Simulation summary

Calculations on Ag2CuRu [I-4m2, no. 119] with rSCAN (remark: doubtful: it includes the strain energy of another functional's geometry) yield an energy of formation of 0.5 eV per atom.
Calculations on Sr3InO [Pm-3m, no. 221] (under biaxial strain of +2% in the (001) plane) with DFT-PBEsol yield a resistivity at 300 K of 89 μΩ cm.
With PET-MAD-S 1.6 (machine-learned potential), we obtain for Ca3Au2 [P-3m1] a volume of 28 Å³ per atom.
With r2SCAN+rVV10, we obtain for ordered Cd0.25Zn0.75S0.75Te0.25 [P3m1, no. 156] a hole mass (harmonic mean over directions) of 0.313 m_e.